## HfN (space group Fm-3m), (111) coherent twin boundary with a cation twin plane
LDA on r²SCAN geometries results
remark: not checked against measurements
fault energy: 51.8 mJ/m²

## CdS (space group P63mc), I1 stacking fault on (0001), under 3% tensile strain along the plane's normal, counting the work against that constant stress
PBEsol on r²SCAN geometries results
remark: not checked against measurements
fault energy: 2.7 mJ/m²